Calculations on gaseous Mo(Me-amd)⁻ (septet, anion of: (N,N'-dimethylacetamidinato)molybdenum) with B2GP-PLYP-D3(BJ)//ωB97X-D3(BJ) (remark: a ground state's spin is unsure) yield a quintet electronic energy relative to the septet of 0.14 eV.
Calculations on gaseous ReI (name: rhenium monoiodide) with B2GP-PLYP-D3(BJ)//ωB97X-D3(BJ) (remark: a ground state's spin is unsure) yield a quintet electronic energy relative to the septet of 0.12 eV.